Simulation summary

V_Si near the SiO2/Si0.75Ge0.25(110) interface (Si0.75Ge0.25 pseudomorphic to Si), z = 0.8 Å into Si0.75Ge0.25, with z = 0 at interface 2, site surrounded by 1 O and 3 Si nearest neighbours | TASK (remark: one site in one model; includes a wider rearrangement of the stack; not converged with the cell's size; the same calculation in HSE06 missed its lab check) | U_eff (q = -1): 0.61 eV
interstitial H near the interface of amorphous La2O3 on amorphous SiO2, 3.1 Å into the amorphous La2O3 from interface 1, bonded to 1 La + 1 O at charge +1, bonded to 3 La at charge -1 | TASK (remark: one site in one model; the H stays a proton, with its electrons on the stack's own atoms; the same calculation in HSE06 missed its lab check) | U_eff (q = 0): -2.25 eV
As vacancy near the heterointerface of In0.5Ga0.5As grown pseudomorphically on InP(001), z = 3.7 Å into In0.5Ga0.5As, with z = 0 at interface 1, site surrounded by 2 Ga and 2 In nearest neighbours | r2SCAN (remark: one site in one model; not converged with the cell's size; the same calculation in HSE06 missed its lab check) | U_eff (q = 0): -0.07 eV | U_eff (q = -1): 0.43 eV
interstitial H near the interface of SiO2 on relaxed Si0.25Ge0.75(001), depth 8.6 Å in Si0.25Ge0.75 from interface 1, 1 Ge + 1 Si neighbours for q = +1, 1 Si for q = -1 | HSE06 (remark: one site in one model; this method missed its lab check) | U_eff (q = 0): -0.56 eV
a C vacancy near the interface of SiO2 on the polar faces of 4H-SiC (model 3), 0.7 Å into the 4H-SiC from interface 2, the C face, (000-1), of 4H-SiC against SiO2, at a site bonded to 4 Si | HISS (remark: one site in one model; the defect moves or rebonds away from this site; includes a wider rearrangement of the stack; not converged with the cell's size; the same calculation in HSE06 missed its lab check) | U_eff (q = +1): -3.65 eV
near-interface As vacancy at Al2O3 on cation-terminated In0.5Ga0.5As(001), 2.0 Å from interface 1 toward the In0.5Ga0.5As bulk, top cation-terminated (001) In0.5Ga0.5As/Al2O3 boundary, bonds to 2 Ga + 2 In | HISS (remark: one site in one model; includes a wider rearrangement of the stack; the same calculation in HSE06 missed its lab check) | U_eff (q = +2): -1.33 eV | U_eff (q = +1): 1.89 eV | U_eff (q = 0): -0.17 eV | U_eff (q = -1): 1.51 eV
N-on-O substitution near the SiO2/polar Al0.25Ga0.75N interfaces, d = 1.1 Å into a-SiO2 from the metal-polar (0001) Al0.25Ga0.75N interface (#1), site coordinated by 1 Al and 1 Si | r2SCAN (remark: one site in one model; the same calculation in HSE06 missed its lab check) | U_eff (q = +1): 0.81 eV | U_eff (q = 0): 1.24 eV
Zn_Hf near the a-HfO2/a-In3GaZn2O8 interface, interface 2, depth 1.7 Å into a-HfO2, 6 oxygen neighbors | TASK (remark: one site in one model; involves a charge at which the stack's own anions bond to each other; the same calculation in HSE06 missed its lab check) | U_eff (q = 0): 0.54 eV
interstitial O near the interface of monoclinic HfO2(001) on amorphous SiO2, 5.2 Å into the amorphous SiO2 from interface 2, bonded to 1 O + 2 Si at charge +1, bonded to 2 Si at charge -2 | HISS (remark: one site in one model; the defect moves or rebonds away from this site; not converged with the cell's size; the same calculation in HSE06 missed its lab check) | U_eff (q = -1): -1.10 eV
a-In-Zn-O (In:Zn = 5:1) containing an O_i defect, site hosting a peroxide (O–O) dimer at q = 0, O neighbours Zn at 2.02, 2.04 Å and In at 2.26 Å, partner O neighbours In at 2.14, 2.15 Å | HSE06 (relaxed in HSE06) (remark: a learned potential made the glass; not checked against measurements, and a related check on crystals missed; one site in one model; includes a lasting rearrangement of the glass) | effective correlation energy U: 0.46 eV
H interstitial close to the Si(111)/Si3N4 interface, 3.1 Å deep in the amorphous Si3N4 measured from interface #2, number of Si bonds 2 for charge +1 e and 1 for charge -1 e | r2SCAN (remark: one site in one model; includes a wider rearrangement of the stack; the H stays a proton, with its electrons on the stack's own atoms; not converged with the cell's size; its depth differs with its charge; the same calculation in HSE06 missed its lab check) | U_eff (q = 0): -0.83 eV
interstitial H near the SiO2/GaN(1-100) interface, 3.5 Å from interface 2 in a-SiO2, bonded to 1 O for q = +1 and to 1 Si for q = -1 | TASK (remark: one site in one model; its depth differs with its charge; the same calculation in HSE06 missed its lab check) | U_eff (q = 0): -3.73 eV